First-principles data

When orthorhombic Ag5Se2S (100) (Imm2, orthorhombic) (8.8 Å film) is calculated with LDA, the calculated band gap is 0.0 eV.
We ran SevenNet-l3i5 (machine-learned potential) on a neutral Na-on-Ag antisite (Na_Ag) in tetragonal NaAgIn2Te4 (I-4, tetragonal) (32-atom cell, from the pure elements) and found that its defect formation energy is -1.2 eV.
We ran r²SCAN on a neutral Ge-on-Pd antisite (Ge_Pd) (4-fold site) in tetragonal CaPd2GeSi (P4/nmm, tetragonal) (40-atom cell, from the pure elements) and found that its defect formation energy is 1.1 eV.
When rhombohedral CuAlF6 (11-20) (R-3, rhombohedral) (4.8 Å film) is calculated with GGA-PBEsol, the net moment is 0.0 μB per atom.
We ran r2SCAN+rVV10 on monoclinic Sn3Sb6Te11Se (Cm, monoclinic) and found that its mean electron mass is 0.17 electron masses.
We ran r²SCAN on a sheet of hexagonal WSTe (P63mc, hexagonal) (1 layer) and found that its calculated smallest direct gap is 1.721 eV.
We ran GGA-PBEsol on the (100) surface of Ca2Ag (I4/mcm) (14.8 Å film) and found that its surface energy is 0.7 J/m².
When MoSi2-type Au2Al is calculated with r²SCAN, the lattice constant a is 3.344 Å, the lattice constant c is 8.791 Å, the density is 14.22 g/cm³, the mean distance to the nearest neighbour is 2.735 Å and the shortest distance between two atoms is 2.735 Å.
We ran HSE on trigonal lithium hexafluorozirconate (10-11) (9.5 Å film) and found that its ionization potential is 11.3 eV.
We ran vdW-DF-cx on the (100) surface of PtBi2 (Pnnm) (11.2 Å film) and found that its calculated band gap is 0.0 eV. In experiments on bulk PtBi2 (β, Pa-3), the band gap is 0 eV (a metal, no gap).
We ran r²SCAN on rhombohedral BaSrBiAt (11-20) (R3m, rhombohedral) (5.0 Å film) and found that its ionization potential is 3.6 eV.
We ran GGA-PBEsol on CdHg3STe3 (Amm2) and found that its shear modulus (Hill average) is 13.60 GPa, its Young's modulus (Hill average) is 37.05 GPa and its Poisson's ratio (Hill average) is 0.362.
When trigonal BaRhTeO6 (11-20) (P312, trigonal) (5.2 Å film) is calculated with HISS, the largest spin moment on one atom is 0.450 μB.
We ran HSE on the (100) surface of YRh2Zn2 (P4/mbm) (14.4 Å film) (remark: doubtful: it includes the strain energy of another functional's geometry) and found that its surface energy is 1.7 J/m².
When orthorhombic Mg2Au3Ag3 (010) (Immm, orthorhombic) (9.6 Å film) is calculated with mBEEF, the calculated band gap is 0.0 eV.
When a Ta atom occupying a Mo lattice site (Ta_Mo) in cubic Mo3Ni (Pm-3n, cubic) (1 in 24) is calculated with r²SCAN, the substitution energy is -0.2 eV.
When orthorhombic ScZrRuIr (Imm2, orthorhombic) is calculated with HSE, the density of states within about 0.4 eV of the Fermi level is 0.192 states/eV per atom.
We ran LDA on a Bi atom occupying an Y lattice site (Bi_Y) (12-fold site) in tetragonal YSi3 (I4/mmm, tetragonal) (1 in 8) (remark: doubtful: it includes the strain energy of another functional's geometry) and found that its substitution energy is 4.7 eV.
When cubic HfRhPdSn (110) (F-43m, cubic) (6.9 Å film) is calculated with r2SCAN+SOC, the calculated band gap is 0.0 eV.
We ran HISS on a Sn atom occupying an Au lattice site (Sn_Au) in monoclinic TiAu4 (C2/m, monoclinic) (1 in 24) and found that its density of states within about 0.4 eV of the Fermi level is 0.379 states/eV per atom.
We ran LDA on tetragonal MgSc2Fe (110) (P4/mmm, tetragonal) (11.0 Å film) and found that its work function is 3.9 eV.
We ran HSE on monoclinic Ba2CaGa2P4 (C2/m, monoclinic) and found that its calculated band gap is 0.9 eV.
We ran HSE on monoclinic Mg3Rh2Zn4 (100) (C2/m, monoclinic) (8.3 Å film) and found that its density of states within about 0.2 eV of the Fermi level is 0.262 states/eV per atom.
We ran r²SCAN on cubic IrPTe (P213, cubic) and found that its mean electron mass is 0.67 electron masses.